Simulation summary

B2NP (space group R3m), (11-20) surface, 8.6 Å film; r²SCAN; mean nearest-neighbour distance 1.633 Å; film thickness measured between the outermost atomic centers 8.111 Å; shortest interatomic distance d_min 1.482 Å
CoNi2Si6(001) slab (space group No. 71), film 11.3 angstroms in thickness; PBEsol; mean nearest-neighbour distance 2.294 Å; film thickness measured between the outermost atomic centers 9.475 Å; shortest interatomic distance d_min 2.250 Å